crystal & symmetry & system & theory & κ_L,c(300 K) from DFT (r2SCAN) + phonon BTE [W/(m·K)] & experiment \\
\hline
AgScSi2O6 & C2/c & temperature: 300 & r2SCAN & 4.61 & - \\
Cs₂CdGeSe₄ & No. 15 & temperature: 300 & r²SCAN+rVV10 & 0.26 & - \\
CaNiCo₂O₆ & No. 148 & temperature: 300 & r²SCAN+rVV10 & 9.17 & - \\
NaMg₃NbAs₄ & No. 215 & temperature: 300 & r2SCAN & 5.12 & - \\
YB₃O₆ & No. 146 & temperature: 300 & r2SCAN & 8.68 & - \\
ZnGa2SnP4 & I-4 & temperature: 300 & r2SCAN & 46.89 & - \\
VIrGe & No. 216 & temperature: 300, grain: 20 & r²SCAN+rVV10 & 35.23 & - \\
MgIn₂GeN₄ & No. 82 & temperature: 300, grain: 20 & r²SCAN+rVV10 & 43.48 & - \\
ullmannite-type BiIrTe & - & temperature: 300 & r²SCAN+rVV10 & 13.66 & - \\
BiSb3Te6 & R-3m & temperature: 300 & r²SCAN+rVV10 & 0.62 & thermal conductivity 1.4 W/(m K) (single crystal, 3.5e+19 carriers per cm³, in the basal plane, 300 K, p-type) \\
LaMg2VN4 & P3121 & temperature: 300 & r2SCAN & 3.21 & - \\
Cu3TaTe4 & P-43m & temperature: 300 & r²SCAN+rVV10 & 5.05 & - \\
AgCuSc₂Te₄ & No. 156 & temperature: 300 & r2SCAN & 0.90 & - \\
schafarzikite-type MgSb₂O₄ & - & temperature: 300 & r2SCAN & 6.05 & - \\
kesterite Ag₂CdSnS₄ & - & temperature: 300 & r²SCAN+rVV10 & 0.45 & - \\
YScO₂(O₂) & No. 8 & temperature: 300 & r2SCAN & 11.30 & - \\
CsSn₂GeSb₃ & No. 62 & temperature: 300 & r2SCAN & 0.20 & - \\
Ruddlesden-Popper Ba₂SnO₄ & No. 139 & temperature: 300 & r²SCAN+rVV10 & 5.41 & - \\
ZnAlReN₄ & No. 82 & temperature: 300 & r2SCAN & 37.97 & - \\
ZrOS & P213 & temperature: 300 & r2SCAN & 9.24 & - \\
Ag₂MgGeTe₄ & No. 121 & temperature: 300 & r2SCAN & 0.84 & - \\
CuIn4Se6 & P1 & temperature: 300 & r2SCAN & 0.76 & - \\
ThOs₂P₂ & No. 62 & temperature: 300 & r2SCAN & 8.53 & - \\
BaMg6Si2As2 & I4/mmm & temperature: 300 & r2SCAN & 0.54 & - \\